## interstitial-type H defect near the boundary of non-crystalline Al₂O₃ on non-crystalline InGaZnO₄, host a-InGaZnO₄, depth from interface 1: 4.5 Å, bonded neighbors: 1 O at q = +1, 1 Ga at q = -1
HISS results
remark: one site in one model; shallow levels aren't counted; its depth differs with its charge
stable charge state q for any EF in the a-InGaZnO₄ gap: 1 e

## O vacancy in the vicinity of the a-InGaZnO₄/a-SiO₂ interface (model no. 2), depth in a-InGaZnO₄ = 0.5 Å, relative to interface 2
HISS results
remark: one site in one model; shallow levels aren't counted; the defect moves or rebonds away from this site; a lower structure may be missing
stable charge state q for any EF in the a-InGaZnO₄ gap: 2 e

## Si-on-Ga substitutional defect near the amorphous HfO₂/amorphous InGaZnO₄ heterointerface, depth in a-InGaZnO₄ = 2.8 Å, relative to interface 1
TASK results
remark: one site in one model; shallow levels aren't counted
stable charge state q for any EF in the a-InGaZnO₄ gap: 1 e